| Formula | Space group | System | Method | Remark | Result |
|---|---|---|---|---|---|
| CuAl2 | I4/mcm | Re on Cu's site | GGA-PBEsol | not checked against measurements | formation energy relative to that of Re's most stable site (extreme Cu-rich limit, where a native defect costs no energy) 0.02 eV; formation energy relative to that of Re's most stable site (extreme Al-rich limit, where a native defect costs no energy) 0.00 eV; formation energy relative to that of Re's most stable site (chemical potentials midway between their two extremes) 0.00 eV |
| CoSi$_2$ | Fm-3m | rhenium replacing cobalt ($\mathrm{Re_{Co}}$) | GGA-PBEsol | not checked against measurements | formation energy relative to that of Re's most stable site (extreme Co-rich limit, where a native defect costs no energy) 1.20 eV; formation energy relative to that of Re's most stable site (extreme Si-rich limit, where a native defect costs no energy) 0.34 eV; formation energy relative to that of Re's most stable site (chemical potentials midway between their two extremes) 0.77 eV |
| CoSi | P2$_1$3 | rhenium replacing silicon ($\mathrm{Re_{Si}}$) | GGA-PBEsol | not checked against measurements | formation energy relative to that of Re's most stable site (extreme Co-rich limit, where a native defect costs no energy) 0.00 eV; formation energy relative to that of Re's most stable site (extreme Si-rich limit, where a native defect costs no energy) 3.26 eV; formation energy relative to that of Re's most stable site (chemical potentials midway between their two extremes) 1.23 eV |